DFT results

Within r2SCAN+rVV10, the reaction H* + H* → H2(g) (recombinative desorption) at neighbouring atoms of two dimers in one row (Si-H and Si-H) on otherwise clean Si(001)-2×1, with one Ga atom just under the site (2.36 nm² cell) (remark: not checked against measurements; a bare dimer is flat rather than buckled in some state; includes a rearrangement after desorption; other bonds change too) is found to have an energy needed to release the adsorbed product into the gas phase of -0.11 eV.
Within HSE06-D3(BJ)//r2SCAN+rVV10 with a ωB97M-V cluster correction, the etch step (*O)3Si(CH3) + HF(g) + NH3(g) → (*O)2SiF(CH3) + *OH + NH3(g) (HF breaking the Si-O back bond, with NH3 as the proton's relay) on amorphous SiO₂ functionalized with Si-CH₃ at 4.1 groups per nm² (Si site with initial Si-O bond lengths of 1.61, 1.64 and 1.66 Å and Si-C of 1.84 Å, cleavage of the 1.66 Å bond, 1.45 nm² surface cell) (remark: not checked against measurements; a better way to the gas may need less; may include the release of crowding strain; one patch of a glass that a learned potential made; one site of one small amorphous model) is found to have an energy required to desorb the volatile reaction product of 0.70 eV.